{"compound": "hBN with C on B(0,0) B(0,1) B(1,1) N(0,0) N(1,0) N(1,1) at (−1, −1)% strain", "method": "r2SCAN Berry phase and orbital centroids", "Stark difference dipole [D]": 14.0}